| Crystal | Space group | Theory | Mean distance d_avg of the 12 nearest atoms from the Ir site [Å] |
|---|---|---|---|
| monoclinic Ir3Cu7 | Cm | GGA-PBEsol | 2.624 |
| WCo4Ir4 | Cm | GGA-PBEsol | 2.612 |